formula & space group & functional & r2SCAN-calculated ε$_{inf}$ \\
\hline
sodium bromate & P2$_{1}$3 & r²SCAN & 2.67 \\